With r²SCAN, we obtain for rhenium grain-boundary diffusion along the CSL Σ5 (310)[001] symmetric tilt boundary in face-centred cubic rhodium (remark: this method missed its lab check) a migration barrier of the pair of substitutional Re and a vacancy on Rh sites (along [001]) of 1.19 eV, a migration barrier of the pair of substitutional Re and a vacancy on Rh sites (along [1-30]) of 1.30 eV, a migration barrier of the Re interstitial or interstitialcy (along [001]) of 0.41 eV and a migration barrier of the Re interstitial or interstitialcy (along [1-30]) of 0.83 eV.